Computed values

crystal, symmetry, theory, result
monoclinic CaP5, P2_1/m, r²SCAN, "highest vibration at Γ, without the longitudinal shift 500 cm⁻¹; lowest optical vibration 90 cm⁻¹; root-mean-square frequency of the vibrations 292 cm⁻¹"
pyrochlore Ti2Y2O7, -, r²SCAN, "highest vibration at Γ, without the longitudinal shift 785 cm⁻¹; strongest Raman line between 120 and 400 cm⁻¹ 307 cm⁻¹; scattering efficiency of the strongest Raman line between 120 and 400 cm⁻¹ 636.1 10⁻⁹ per cm and steradian; scattering efficiency of all the Raman lines between 120 and 400 cm⁻¹, longitudinal ones aside 783.7 10⁻⁹ per cm and steradian; share of the strongest Raman line between 120 and 400 cm⁻¹ in the spectrum's area 64 %"
orthorhombic NiPS, Pmn2_1, r²SCAN, "highest vibration at Γ, without the longitudinal shift 447 cm⁻¹; lowest optical vibration 154 cm⁻¹; root-mean-square frequency of the vibrations 268 cm⁻¹"
tetragonal Pb3CaCl4F4, P4mm, r²SCAN, "highest vibration at Γ, without the longitudinal shift 373 cm⁻¹; strongest Raman line between 120 and 400 cm⁻¹ 165 cm⁻¹; scattering efficiency of the strongest Raman line between 120 and 400 cm⁻¹ 64.6 10⁻⁹ per cm and steradian; scattering efficiency of all the Raman lines between 120 and 400 cm⁻¹, longitudinal ones aside 246.1 10⁻⁹ per cm and steradian; share of the strongest Raman line between 120 and 400 cm⁻¹ in the spectrum's area 21 %"